crystal; space group; method; result
F1 Pd1 Se1; #131; r2SCAN+rVV10; "majority-minus-minority spin polarisation of the current 0.0 %; rms Fermi velocity 7.75 10⁵ m/s; ωp,min over all directions 1.65 eV; ρλ product 17.8 10⁻¹⁶ Ω m²; ρλ along the best axis 6.9 10⁻¹⁶ Ω m²; resistivity–mean free path product along the least favorable axis 83.0 10⁻¹⁶ Ω m²"
K₂LuZn₃Ge₃ (potassium lutetium zinc germanide); #156; DFT-r2SCAN; "majority-minus-minority spin polarisation of the current 0.0 %; ωp,min over all directions 0.19 eV; ωp (maximum over directions) 3.73 eV; ρλ product 36.2 10⁻¹⁶ Ω m²; ρλ along the best axis 24.2 10⁻¹⁶ Ω m²; rms Fermi velocity 5.78 10⁵ m/s"
Nb₅Te₄ (niobium telluride); #87; DFT-r2SCAN; "majority-minus-minority spin polarisation of the current 0.0 %; ωp,min over all directions 2.53 eV; ωp (maximum over directions) 3.21 eV; ρλ product 24.0 10⁻¹⁶ Ω m²; ρλ along the best axis 16.4 10⁻¹⁶ Ω m²; resistivity–mean free path product along the least favorable axis 31.2 10⁻¹⁶ Ω m²"
Y₄Pt₃Si (yttrium platinum silicide); #26; DFT-r2SCAN; "majority-minus-minority spin polarisation of the current 0.0 %; ωp,min over all directions 1.66 eV; ωp (maximum over directions) 2.83 eV; ρλ product 27.3 10⁻¹⁶ Ω m²; ρλ along the best axis 16.2 10⁻¹⁶ Ω m²; resistivity–mean free path product along the least favorable axis 42.7 10⁻¹⁶ Ω m²"
Sr₂Ni₅Ge₃ (strontium nickel germanide); #166; r2SCAN+rVV10; "majority-minus-minority spin polarisation of the current 0.0 %; rms Fermi velocity 5.62 10⁵ m/s; ρλ product 12.7 10⁻¹⁶ Ω m²; ρλ along the best axis 8.5 10⁻¹⁶ Ω m²; ωp (maximum over directions) 5.93 eV; plasma frequency anisotropy (ωp,max − ωp,min) 5.36 eV"
Co₃RhGe₄ (cobalt rhodium germanide); #146; DFT-r2SCAN; "majority-minus-minority spin polarisation of the current 0.0 %; ωp,min over all directions 0.98 eV; ωp (maximum over directions) 1.12 eV; ρλ product 79.3 10⁻¹⁶ Ω m²; ρλ along the best axis 73.8 10⁻¹⁶ Ω m²; resistivity–mean free path product along the least favorable axis 93.5 10⁻¹⁶ Ω m²"
YAlSi (yttrium aluminum silicide); #63; DFT-r2SCAN; majority-minus-minority spin polarisation of the current 0.0 %
BiTa₂Se₄ (bismuth tantalum selenide); #166; r2SCAN+D4; "majority-minus-minority spin polarisation of the current 0.0 %; rms Fermi velocity 5.02 10⁵ m/s; ωp,min over all directions 2.54 eV; ωp (maximum over directions) 3.92 eV; ρλ product 21.7 10⁻¹⁶ Ω m²; ρλ along the best axis 16.8 10⁻¹⁶ Ω m²"
As1 Te1 Y1; #139; r2SCAN+rVV10; majority-minus-minority spin polarisation of the current 0.0 %
Pd-Tl compound PdTl; #191; DFT-r2SCAN; majority-minus-minority spin polarisation of the current 0.0 %
NaPdH4; Cmmm; r2SCAN+rVV10; "majority-minus-minority spin polarisation of the current 0.0 %; Fermi velocity 6.88 10⁵ m/s; ωp,min over all directions 2.57 eV; ρλ product 39.6 10⁻¹⁶ Ω m²; ρλ along the best axis 28.7 10⁻¹⁶ Ω m²; resistivity–mean free path product along the least favorable axis 49.2 10⁻¹⁶ Ω m²"
Ba₃Ir₂B₂ (barium iridium boride); #140; DFT-r2SCAN; "majority-minus-minority spin polarisation of the current 0.0 %; ωp,min over all directions 1.53 eV; ωp (maximum over directions) 2.61 eV; ρλ product 30.3 10⁻¹⁶ Ω m²; ρλ along the best axis 24.4 10⁻¹⁶ Ω m²; resistivity–mean free path product along the least favorable axis 58.5 10⁻¹⁶ Ω m²"
Pd3Bi2Se2; C2/m; DFT-r2SCAN; "majority-minus-minority spin polarisation of the current 0.0 %; ωp,min over all directions 2.94 eV; ωp (maximum over directions) 3.88 eV; ρλ product 26.4 10⁻¹⁶ Ω m²; ρλ along the best axis 21.6 10⁻¹⁶ Ω m²; resistivity–mean free path product along the least favorable axis 34.3 10⁻¹⁶ Ω m²"
Mo-Mn-Pt compound MoMnPt₂; #123; DFT-r2SCAN; "majority-minus-minority spin polarisation of the current 0.0 %; ωp,min over all directions 2.02 eV; ωp (maximum over directions) 3.47 eV; ρλ product 22.0 10⁻¹⁶ Ω m²; ρλ along the best axis 17.3 10⁻¹⁶ Ω m²; resistivity–mean free path product along the least favorable axis 48.3 10⁻¹⁶ Ω m²"
Lu₄Ir₂Sb₃ (lutetium iridium antimonide); #164; DFT-r2SCAN; "majority-minus-minority spin polarisation of the current -35 %; ωp,min over all directions 1.59 eV; ωp (maximum over directions) 2.49 eV; ρλ product 43.6 10⁻¹⁶ Ω m²; ρλ along the best axis 33.8 10⁻¹⁶ Ω m²; resistivity–mean free path product along the least favorable axis 104.6 10⁻¹⁶ Ω m²"
HoMo₆S₈ (holmium molybdenum sulfide); #148; r2SCAN+rVV10; "majority-minus-minority spin polarisation of the current 0.0 %; rms Fermi velocity 2.17 10⁵ m/s; ωp,min over all directions 1.08 eV; ρλ product 45.9 10⁻¹⁶ Ω m²; ρλ along the best axis 22.5 10⁻¹⁶ Ω m²; resistivity–mean free path product along the least favorable axis 95.7 10⁻¹⁶ Ω m²"
LiCaGe₂ (lithium calcium germanide); #62; DFT-r2SCAN; "majority-minus-minority spin polarisation of the current 0.0 %; ωp,min over all directions 2.05 eV; ωp (maximum over directions) 3.76 eV; ρλ product 29.2 10⁻¹⁶ Ω m²; ρλ along the best axis 17.5 10⁻¹⁶ Ω m²; resistivity–mean free path product along the least favorable axis 49.5 10⁻¹⁶ Ω m²"
B2 C2 Li1; #164; r2SCAN+rVV10; "majority-minus-minority spin polarisation of the current 0.0 %; rms Fermi velocity 7.23 10⁵ m/s; ωp,min over all directions 5.49 eV; ρλ product 9.6 10⁻¹⁶ Ω m²; ρλ along the best axis 8.4 10⁻¹⁶ Ω m²; resistivity–mean free path product along the least favorable axis 13.7 10⁻¹⁶ Ω m²"
Cs₂Tc₃Ge₃ (cesium technetium germanide); #187; r2SCAN+rVV10; "majority-minus-minority spin polarisation of the current 0.0 %; rms Fermi velocity 2.09 10⁵ m/s; ωp,min over all directions 0.52 eV; ρλ product 32.8 10⁻¹⁶ Ω m²; ρλ along the best axis 12.2 10⁻¹⁶ Ω m²; resistivity–mean free path product along the least favorable axis 220.1 10⁻¹⁶ Ω m²"
BaLaCd₂Ge₂ (barium lanthanum cadmium germanide); #164; DFT-r2SCAN; majority-minus-minority spin polarisation of the current 12 %
Ca-Pd-Sn compound CaPdSn; #62; DFT-r2SCAN; "majority-minus-minority spin polarisation of the current 0.0 %; ωp,min over all directions 3.24 eV; ωp (maximum over directions) 4.15 eV; ρλ product 21.0 10⁻¹⁶ Ω m²; ρλ along the best axis 17.6 10⁻¹⁶ Ω m²; resistivity–mean free path product along the least favorable axis 30.9 10⁻¹⁶ Ω m²"
D022 NbPd₃; #139; DFT-r2SCAN; majority-minus-minority spin polarisation of the current 0.0 %
Ni3Be2Si4; P-3m1; DFT-r2SCAN; majority-minus-minority spin polarisation of the current 0.0 %
ScCu₂Si₂ (scandium copper silicide); #139; r2SCAN+rVV10; majority-minus-minority spin polarisation of the current 0.0 %
ScMoC₂ (scandium molybdenum carbide); #194; DFT-r2SCAN; "majority-minus-minority spin polarisation of the current 0.0 %; ωp,min over all directions 2.86 eV; ωp (maximum over directions) 4.91 eV; ρλ product 9.4 10⁻¹⁶ Ω m²; ρλ along the best axis 7.1 10⁻¹⁶ Ω m²; resistivity–mean free path product along the least favorable axis 27.5 10⁻¹⁶ Ω m²"
Ra-Pd-Bi compound RaPd₂Bi₂; #129; DFT-r2SCAN; "majority-minus-minority spin polarisation of the current 0.0 %; ωp,min over all directions 1.77 eV; ωp (maximum over directions) 4.62 eV; ρλ product 18.2 10⁻¹⁶ Ω m²; ρλ along the best axis 13.3 10⁻¹⁶ Ω m²; resistivity–mean free path product along the least favorable axis 68.6 10⁻¹⁶ Ω m²"
CaAu2Zn3; P6/mmm; DFT-r2SCAN; majority-minus-minority spin polarisation of the current 0.0 %
Li-Ti-Cu compound Li₂TiCu; #129; DFT-r2SCAN; "majority-minus-minority spin polarisation of the current 0.0 %; ωp,min over all directions 2.37 eV; ωp (maximum over directions) 3.22 eV; ρλ product 20.5 10⁻¹⁶ Ω m²; ρλ along the best axis 17.7 10⁻¹⁶ Ω m²; resistivity–mean free path product along the least favorable axis 30.3 10⁻¹⁶ Ω m²"
Ca-Ni-Sn compound CaNiSn; #62; DFT-r2SCAN; "majority-minus-minority spin polarisation of the current 0.0 %; ωp,min over all directions 3.14 eV; ωp (maximum over directions) 4.17 eV; ρλ product 17.4 10⁻¹⁶ Ω m²; ρλ along the best axis 14.3 10⁻¹⁶ Ω m²; resistivity–mean free path product along the least favorable axis 23.2 10⁻¹⁶ Ω m²"
Y₂MgGe₂ (yttrium magnesium germanide); #127; DFT-r2SCAN; "majority-minus-minority spin polarisation of the current 0.0 %; ωp,min over all directions 2.29 eV; ωp (maximum over directions) 3.18 eV; ρλ product 36.6 10⁻¹⁶ Ω m²; ρλ along the best axis 24.9 10⁻¹⁶ Ω m²; resistivity–mean free path product along the least favorable axis 48.0 10⁻¹⁶ Ω m²"
Ba₄AlSi₃ (barium aluminum silicide); #38; DFT-r2SCAN; "majority-minus-minority spin polarisation of the current 0.0 %; ωp,min over all directions 0.69 eV; ωp (maximum over directions) 2.10 eV; ρλ product 58.2 10⁻¹⁶ Ω m²; ρλ along the best axis 35.3 10⁻¹⁶ Ω m²; resistivity–mean free path product along the least favorable axis 254.9 10⁻¹⁶ Ω m²"
CuTe₂ (copper telluride); #164; r2SCAN+rVV10; "majority-minus-minority spin polarisation of the current 0.0 %; rms Fermi velocity 10.19 10⁵ m/s; ωp,min over all directions 6.93 eV; ρλ product 9.3 10⁻¹⁶ Ω m²; ρλ along the best axis 7.7 10⁻¹⁶ Ω m²; resistivity–mean free path product along the least favorable axis 10.4 10⁻¹⁶ Ω m²"